DFT results

crystalline MoTaC2 on a-ZrO2; r2SCAN with HSE06 band edges (remark: a learned potential made the glass; doubtful); hole barrier height: 3.779 eV